Al2SrPo4 [I422] by AK13 => harmonic mean of the directional hole effective masses 0.318 m0
AlHf4B2Te [P-6m2], on the lattice of Hf4AlC2Te by HSE06 => computed band gap 0.0 eV
RhZr2Mg [P4mm] by PET-OMAD-S (machine-learned potential) => VRH shear modulus G 46.39 GPa, Young's modulus (Voigt–Reuss–Hill average) 118.5 GPa, C11 155.3 GPa, C12 72.84 GPa, C13 62.14 GPa, C33 109.5 GPa
Ca4SeTe3 [R3m] by rSCAN (remark: doubtful) => conduction-band effective mass 0.32 m0
V2ScLuO8 [I-4m2] by M06-SX => computed minimum vertical band gap 5.050 eV
V2TiC2 [R-3m] by r2SCAN => ρ(300 K) 18 uOhm cm
In3GaTe2SeS [Cm] by HSE06+D3(BJ) (remark: without LO-TO splitting) => maximum zone-center phonon frequency (no LO-TO splitting) 296 cm⁻¹
MoK2Br6 [R-3] by PBEsol+DMFT => highest long-lived on-site d-electron moment in the paramagnetic (PM) phase 1.889 μ_B, max. d-shell μ_inst 2.347 μ_B, quasiparticle mass renormalisation 3.146